Computed values

amorphous InGaZnO4 of low density (5.53 g/cm³), O atom (bonded to 1 In and 2 Ga; 2.72 Å from the defect) at an O vacancy holding one H (charge -1; as H on metal; the missing O was bonded to 2 In and 1 Ga; nearest metals Ga at 2.0 Å, In at 2.6 Å, In at 2.9 Å, Ga at 2.9 Å and Zn at 3.3 Å) / LAK on r2SCAN geometries (remark: such values missed their lab check; a learned potential made the glass; metals trap two of the electrons, and in HSE06 such forms are almost never as stable as charge +1) / nuclear quadrupole coupling constant C_Q of ¹⁷O: 4.83 MHz